Simulation summary

1. a-SiO2 (1.4 free OH nm⁻²), etch step (*O)3SiF + HF(g) + H2O(g) → (*O)2SiF2 + *OH + H2O(g) (HF breaking the Si-O back bond, with H2O as the proton's relay), site: Si, initial bonds: F 1.58 Å, O 1.63 Å, O 1.63 Å, O 1.65 Å, bond broken: 1.65 Å, cell area: 1.45 nm²: rev-vdW-DF2//r2SCAN+rVV10 (remark: not checked against measurements; one patch of a glass that a learned potential made; one site of one small amorphous model; the surface is metastable, as it has a lower form) co-adsorption energy of both molecules before reaction (negative if bound) -1.07 eV, reaction energy (from the separated reactants to the separated products, at the best site found) -1.83 eV
2. zb-ZnS(110) with 1 ML H2S (one per top Zn), a third of the H2S dissociated to SH + H, etch step *Zn + *SH + HF(g) + HF(g) → *Zn-F + HF(g) + H2S(g) (HF turning SH into H2S, with a second HF as the proton's relay), 1.22 nm² supercell: ωB97M-V//r2SCAN+rVV10 (remark: not checked against measurements; the reference surface relaxed to a lower form) co-adsorption energy of both molecules before reaction (negative if bound) -0.95 eV, reaction energy (from the separated reactants to the separated products, at the best site found) 0.18 eV